Task: estimate the r2SCAN molecular dynamics result for the recoil ejection of HfBr from the surface of hydroxylated m-HfO$_{2}$ ($\bar{1}$11) with 2.3/nm² terminal OH and 2.3/nm² bridging OH, subsequently modified by replacing OH with Br (3.1/nm²) (one trajectory at a recoil energy of 23.82 eV, collective outward-normal kick to HfBr including bridging ligands, 5 Hf-O, 1 Hf-Br and 1 Br-Hf surface bonds, Hf 2.05 Å below the highest atom, 1.31 nm² cell, 0 K, departing species defined as the kicked atoms and any ligands hanging on them, excluding any that split off).
Answer: total on-site magnetic moment of the departing fragment's atoms at 127.3 fs 0.00 μ_B, total on-site magnetic moment of the departing fragment's atoms at 182.8 fs 0.00 μ_B, total on-site magnetic moment of the departing fragment's atoms at 238.3 fs 0.00 μ_B and total on-site magnetic moment of the departing fragment's atoms at 284.8 fs 0.00 μ_B

Task: estimate the r2SCAN molecular dynamics result for the recoil ejection of InBr from the surface of amorphous InGaZnO$_{4}$ with 2 Br substituted for each O at 3.4 per nm², from the bare surface (E$_{recoil}$ = 8.879 eV applied to InBr as a whole along the outward surface normal, 3 In-O and 2 In-Br surface bonds, In 1.86 Å below the topmost atom, 1.16 nm² cell, 0 K, single trajectory, desorbing fragment = kicked atoms and any ligands dragged along, minus those lost) (remark: a learned potential made the glass).
Answer: total on-site magnetic moment of the departing fragment's atoms at 20.04 fs 0.00 μ_B, total on-site magnetic moment of the departing fragment's atoms at 38.04 fs 0.00 μ_B, total on-site magnetic moment of the departing fragment's atoms at 59.04 fs 0.00 μ_B, total on-site magnetic moment of the departing fragment's atoms at 86.04 fs 0.00 μ_B, total on-site magnetic moment of the departing fragment's atoms at 116.04 fs 0.00 μ_B and total on-site magnetic moment of the departing fragment's atoms at 152.04 fs 0.17 μ_B